Computed values

- H at an interstitial site in amorphous In-Hf oxide (In:Hf = 5:1 at. ratio), H bound to a pair of In atoms at distances of 1.97 and 2.03 Å, q = -1, no O closer to H than the one at 2.55 Å: r²SCAN (remark: a learned potential made the glass; this method's wavenumbers just missed their lab check) frequency of the highest harmonic H mode 1101 cm^-1, Bader atomic charge of H -0.49 e
- an O vacancy holding one H in amorphous In-Al-Zn oxide (In:Al:Zn = 3:1:2), charge -1, with H bonded to In at 1.72 Å, and 2.76 Å from the nearest O: r²SCAN (remark: a learned potential made the glass; this method's wavenumbers just missed their lab check) frequency of the highest harmonic H mode 1780 cm^-1, Bader atomic charge of H -0.34 e